TiGe2 in Fddd, glide by [010] on the (101) slip plane, interplanar spacing at the slip plane 1.03 Å, lattice parameters b < a < c by RPBE on r²SCAN geometries (remark: not checked against measurements) => unstable stacking-fault energy, relaxed only along the normal 1787 mJ/m²
amorphous In-Ga-Zn oxide (In:Ga:Zn = 2:1:2), O atom (bonded to 2 In and 1 Ga at 1.79 to 2.24 Å), defect-free, quenched sample 3 by DFT (r2SCAN) (remark: such values missed their lab check; a learned potential made the glass) => ¹⁷O C_Q 4.34 MHz, η (EFG) 0.78
Ruddlesden-Popper Ba2TiO4, (001) film at +2% biaxial strain, space group Cmcm, the ideal Ruddlesden-Popper cell's axes a ≤ b by r²SCAN+rVV10 (remark: not checked against measurements) => a-axis length 4.080 Å, lattice parameter b 4.080 Å, c-axis lattice constant 13.083 Å, cell volume per formula unit 108.91 Å^3, average cation–anion–cation bond angle between linked octahedra 174.6 degrees
CH2⁺ + CH2F + 2e⁻ fragmentation channel of gas-phase CH2FCH2 under electron impact, parent molecule: 2-fluoroethyl radical by CCSD(T)//ωB97X-D3(BJ) (remark: not checked against measurements) => reaction threshold energy from thermochemistry at 0 K 14.59 eV
alpha-Al2O3 in R-3c, Ge on Al's site next to Si on Al's site, charge -2 by DFT (r2SCAN) (remark: such values missed their lab check, which had only other elements) => initial-state Al 2p core-level binding energy shift relative to the pristine crystal for an atom 3.2 Å from the defect center -0.83 eV, initial-state Al 2p core-level binding energy shift relative to the pristine crystal for an atom 4.4 Å from the defect center -0.20 eV, mean initial-state Al 2p binding energy shift of 2 atoms at 4.6 Å from the defect centre, relative to the pristine crystal -0.90 eV, mean initial-state Al 2p binding energy shift of 3 atoms at 5.0 Å from the defect centre, relative to the pristine crystal -0.90 eV
free-standing (-111) slab of monoclinic (P21/c) ZrO2 with 3 cation layers, adsorbate-free by r²SCAN on r²SCAN+rVV10 geometries (remark: not checked against measurements) => surface energy per unit area (mean of both faces) 1.1 J m-2, energy with respect to the bulk monoclinic (P21/c) phase 527.3 meV per cation, vacuum-level difference ΔE_vac between the two sides (absolute value) 0.00 eV
the gas-phase reaction MoOCl4 + Si(O)(OSiH3)2 → MoO(OSiCl(OSiH3)2)Cl3, second reactant: a molecular model of a silanone, which is an Si=O; surface modeled: silica by ωB97M-V//ωB97X-D3(BJ) (remark: not checked against measurements; the new group bends back onto the metal, which a surface may not allow) => H(products) − H(reactants) at 298 K -311.6 kJ/mol, Gibbs free energy of reaction at 100 °C and 1 bar -240.3 kJ/mol, Gibbs free energy of reaction at 200 °C and 1 bar -220.8 kJ/mol, Gibbs free energy of reaction at 300 °C and 1 bar -201.6 kJ/mol, Gibbs free energy of reaction at 400 °C and 1 bar -182.4 kJ/mol
aqueous oxidation of the Si-H bond of Si-H at a corner of a ten-atom cage cut from silicon and capped with H, as on a (111) face (a cluster model of silicon) by HO2⁻, stepwise oxidative pathway, 1 M etchant, 3 added explicit waters by ωB97M-V/SMD//B3LYP-D4 (remark: this method missed its lab check; probably too high, as this functional overestimates saddles with a long O-O bond) => Gibbs free energy of TS2 (H–O bond formation, Si–H and O–O bond cleavage) relative to the separated reactants at 25 °C 86.9 kJ/mol
gaseous InMeBr2, name: dibromo(methyl)indium by binary-encounter-Bethe (BEB) theory on Hartree-Fock orbitals with an ωB97M-V threshold (remark: not checked against measurements) => total ionization cross section at an incident electron energy of 12 eV 0.569 Å², total ionization cross section at an incident electron energy of 15 eV 2.78 Å², total ionization cross section at an incident electron energy of 20 eV 6.39 Å², total ionization cross section at an incident electron energy of 30 eV 10.7 Å², total ionization cross section at an incident electron energy of 50 eV 13.9 Å², total ionization cross section at an incident electron energy of 70 eV 14.4 Å²
Ge-doped Σ9 (114)[1-10] symmetric tilt grain boundary in bcc Mo, A = 0.84 nm² per solute by DFT (r2SCAN) (remark: this method missed its lab check) => minimum segregation energy over all sites, relative to a substitutional site in bulk Mo (negative if bound) -1.18 eV
the gas-phase dissociative electron attachment e⁻ + Htfac → CF3C(OH)CHCO + CH3⁻, parent molecule: trifluoroacetylacetone (enol) by r²SCAN-D4//ωB97X-D3(BJ) (remark: not checked against measurements) => reaction threshold energy from thermochemistry at 0 K 3.74 eV
monoclinic HfO2, N in an interstitial position, energetically preferred configuration in each charge state by DFT (r2SCAN) (remark: not checked against measurements) => ε(+3/+2) − E_v 0.23 eV, rate of change with pressure of E_T − E_V for the (+3/+2) level -15 meV/GPa, pressure dependence of the (+3/+2) level depth below E_C, d(E_C − E_T)/dP 20 meV/GPa